1. orthorhombic Na₂ZnPo₂ (#72): r2SCAN+rVV10 distance to the next valence band 0.00 eV
2. hexagonal ErAl₃C₃ (#194): r²SCAN distance to the next valence band 0.20 eV